formula & symmetry & system & method & remark & result & observed \\
\hline
ordered In$_{0.25}$Ga$_{0.625}$Al$_{0.125}$P & P3m1, no. 156 & uniaxial [1$\bar{1}$00] strain of +3% & PET-OMAD-S (machine-learned potential) & - & energy relative to the unstrained cell 6.098 meV/atom; uniaxial stress, positive in tension 3.068 GPa & - \\
intermetallic Nb$_{7}$V & P2/m, no. 10 & +2.4% [010] uniaxial strain, lateral dimensions fixed & GGA-PBEsol & - & mean distance to the nearest neighbour 2.775 Å; shortest distance from Nb to its first shell of neighbours 2.764 Å; longest distance from Nb to its first shell of neighbours 3.341 Å & - \\
TlAsF$_{6}$ & R$\bar{3}$, no. 148 & - & GGA-PBE & - & hole mass (harmonic mean over directions) 3.069 m_e & - \\
Co2NiAg & R3m & - & GGA-PBEsol & - & net magnetic moment 0.97 μB/atom & - \\
ordered Sn$_{0.5}$Si$_{1.5}$GeC & Pmm2, no. 25 & +1% biaxial strain parallel to (001) & MACE-MPA-0 (machine-learned potential) & doubtful: it relaxed to a cell whose proportions differ from the given one's by over 8% & volume 16.7 Å³/atom & - \\
Hf$_{3}$S$_{4}$Se$_{2}$ & - & isolated sheet, in-plane strain: +1.5%, biaxial & GGA-PBEsol & doubtful & mean electron effective mass 0.44 m_e & - \\
indium gallium aluminum nitride InGa$_{3}$Al$_{2}$N$_{6}$ & P3m1, no. 156 & - & MACE-MPA-0 (machine-learned potential) & - & shear modulus (Hill average) 90.78 GPa; Young's modulus (Hill average) 229.6 GPa; elastic constant C11 313.7 GPa; elastic constant C12 98.32 GPa; elastic constant C13 70.68 GPa; elastic constant C33 355.1 GPa & - \\
Sc3Zn2InO8 & Cm & +1.5% biaxial strain in the (010) plane & GGA-PBE & - & longest distance from Zn to its first shell of neighbours 2.089 Å; strain normal to the (010) plane -1.364 % & - \\
P2TeO8 & Pnnm & started as P21/c & MACE-MPA-0+D3(BJ) (machine-learned potential) & - & volume 12.3 Å³/atom & - \\
wurtzite GaN & - & - & HSEsol & - & computed smallest direct gap 3.183 eV & band gap = 3.4 eV (wurtzite, at Γ) \\
Al$_{5}$Co$_{2}$MnPtCu & Pm, no. 6 & - & DFT-LDA & - & computed band gap 0.00 eV & - \\
gold iron telluride AuFeTe$_{2}$ & P$\bar{6}$m2, no. 187 & at p = 2 GPa & GGA-PBEsol & - & net magnetic moment 0.77 μB/atom & - \\